| Compound | Space group | System | Functional | Remark | Result |
|---|---|---|---|---|---|
| a-Ta$_{2}$O$_{5}$ with a surface OH coverage of 4.7 per nm² | - | reaction [C4H9O3P]H* + Hf(NMe2)4 → [C4H9O3P]Hf(NMe2)3* + HNMe2 (Hf(NMe2)4 = tetrakis(dimethylamido)hafnium) at a full inhibitor layer of butylphosphonic acid (bound by BuPO3H2 + OH* → PC4H10O3* + H2O; 4.7 per nm²), less one molecule per cell,, A = 1.27 nm² per cell | optB88-vdW//r2SCAN+rVV10 | not checked against measurements; one patch of a glass that a learned potential made; the reference layer relaxed to a lower form; the slab has a lower form | ΔE$_{TS}$ (vs. separated reactants) -1.18 eV; energy barrier with respect to the adsorbed state 0.02 eV; ΔE$_{rxn}$ (separated reactants → adsorbed products) -2.10 eV; overall reaction energy, separated reactants to separated products -1.53 eV |
| cubic ordered InAs$_{0.25}$P$_{0.75}$ | P$\bar{4}$3m, cubic | O$_{P}$ center, chemically ordered alloy | r2SCAN+rVV10 with HSE06 band edges | a charge may not be stable; such peaks were too low in GaN; this method missed its lab check on levels | peak photon energy emitted if hole capture by the 0 charge state is radiative 0.80 eV |
| amorphous InGaZnO_x (In/Ga/Zn molar ratio 1/2/1) | - | 18 In atoms, melt-quench model no. 4, without defects | r2SCAN with semicore states | such values missed their lab check, which had only other elements; a learned potential made the glass | mean absolute ¹¹⁵In NQCC (C_Q) over all In nuclei 212 MHz; ¹¹⁵In QCC C_Q (mean magnitude over the 7 atoms with an oxygen coordination number of 5) 229 MHz; ¹¹⁵In QCC C_Q (mean magnitude over the 11 atoms with an oxygen coordination number of 6) 201 MHz |
| F atom transfer from adsorbed Al(CH$_{3}$)F to the Al-terminated Al$_{3}$Ta(110) surface, leaving Al(CH$_{3}$)* | - | - | harmonic transition-state theory on rev-vdW-DF2 | this method missed its lab check on barriers | log₁₀ of the forward rate constant k$_{f}$ (s⁻¹) at 200 °C 6.5; log₁₀ of the forward rate constant k$_{f}$ (s⁻¹) at 300 °C 7.8; log₁₀ of the forward rate constant k$_{f}$ (s⁻¹) at 400 °C 8.8; log10 k$_{b}$ (s⁻¹ per site, unit coverages) at 300 °C 13.1 |
| gas-phase dissociation InEt → In + C2H5 | - | - | r2SCAN-D4//ωB97X-D3(BJ) | not checked against measurements | ΔE$_{diss}$(0 K) 1.72 eV |
| gas-phase reaction Mo(MeCp)(CO)2(NO) + C6H5OH → Mo(OC6H5)(CO)2(NO) + MeCpH | - | second reactant: a molecular model of a phenolic hydroxyl; surface modeled: an oxidised carbon mask, or a resist; MeCpH: 1-methylcyclopentadiene | PBE0-D3(BJ)//ωB97X-D3(BJ) | not checked against measurements; the saddle lies below the separated products | singlet TS enthalpy relative to isolated reactants (T = 298 K) 103.5 kJ mol⁻¹ |
| CH$_{3}$I on Si-terminated TiSi(210) (b < c < a setting) | - | - | optB88-vdW//rev-vdW-DF2 | the same calculation in rev-vdW-DF2 missed its lab check on binding energies | harmonic-oscillator adsorption free energy at 10 Pa, 200 °C 0.17 eV; harmonic-oscillator adsorption free energy at 10 Pa, 300 °C 0.39 eV; harmonic-oscillator adsorption free energy at 10 Pa, 400 °C 0.61 eV |
| amorphous InGaZnO4 | - | O vacancy (charge +1; the missing O was bonded to 2 In, 1 Ga and 1 Zn; nearest metals In at 2.1 Å, In at 2.2 Å, Ga at 2.4 Å, Zn at 2.5 Å and In at 3.2 Å) | r²SCAN | not checked against measurements; a learned potential made the glass; this form is never the stable one in HSE06 | rms width of the whole ESR spectrum from In, Ga and H hyperfine coupling 290.3 mT; residual In, Ga and H hyperfine-induced ESR width without the dominant nucleus (SD of the full spectrum about its centre) 136.5 mT; normalized participation ratio of the spin density (~170-atom cell) 0.061 |